1. Na2Ni2CS (space group P4mm), +2% biaxial strain in the (001) plane: PBEsol electronic density of states near the Fermi level (within about 0.2 eV) 0.431 states/eV per atom, ΔE vs. the undeformed cell 4.692 meV atom⁻¹, ⟨σ_∥⟩ (tension positive) 2.261 GPa